Calculated properties

CoAl(BO3)2 in P2/c, #13, (11-2) slab, no spin / DFT (r2SCAN) / surface formation energy 1.19 J m-2
Mn5Fe2H12 in R3, #146 / DFT (r2SCAN) / net spin moment 0.26 μB/atom
Zn3V2O8 in R-3m / DFT (r2SCAN) / E_f -2.13 eV atom⁻¹
C54 titanium digermanide in Fddd, #70, spin-orbit: if heavy / phonons alone in r2SCAN, at 300 K / phonon contribution to the electrical resistivity at 300 K at the r2SCAN level, with any spin-orbit coupling (SOC) correction included 13.90 micro-ohm cm / r2SCAN electron mean free path at 300 K, including any spin-orbit correction 11.2 nm
Ba6SrBi3F8 in P4/mmm, #123, (102) slab / DFT-PBEsol / surface formation energy 0.44 J m-2
lutetium borate (LuBO3) in P63/m, #176, (11-20) slab / DFT (r2SCAN) / surface formation energy 1.28 J m-2
GaSiPN4 in R-3, #148, (10-11) slab / DFT (r2SCAN) / surface formation energy 2.44 J m-2
KNb2O4F2 in P3221, #154 / r2SCAN, from the Fermi surface / average unscreened plasma frequency 3.17 eV
Sc2Zr8Ir9AuSb10 in Cm, #8 / r2SCAN+rVV10 / ρ_calc 10.42 g/cm^3 / atomization energy per atom 6.27 eV atom⁻¹
Pd5TlTe2 in I4/mmm / r2SCAN+rVV10 / G-modulus 27 GPa / elastic modulus (E) 69 GPa
tin disulfide (SnS2) in R-3m, #166 / DFT (r2SCAN) / r2SCAN electron-phonon coupling constant λ at a doping of 0.05 electrons per atom 0.50 / logarithmic average phonon frequency ω_log at a doping of 0.05 electrons per atom in r2SCAN 21.5 meV / anisotropic Tc at a doping of 0.05 electrons per atom (r2SCAN) 2.7 K / r2SCAN superconducting Tc for n-type doping of 0.05 electrons/atom 2.7 K
Mg13Se7S6 in P63 / DFT (r2SCAN) / bulk modulus B 54 GPa
CuBe4O5 in P-4m2, #115 / HSE06, on the structure from r2SCAN+U, of the electrons alone, at long wavelengths / Δn 0.001 / real part of the refractive index 1.856
BaAl2Si2 in I4/mmm / DFT-PBEsol / ρ_calc 3.86 g/cm^3 / energy relative to competing phases -67 meV atom⁻¹ / electronic DOS g(EF) 0.23 per eV per atom
TiSn3O8 in Pc, carriers: electrons / HSE06 with spin-orbit coupling where it matters, at 300 K / electron density-of-states effective mass (HSE06) 0.58 m0
Ag2MgIn4Te4Se4 in P-42m, #111 / r2SCAN+D4 / E_f -0.59 eV atom⁻¹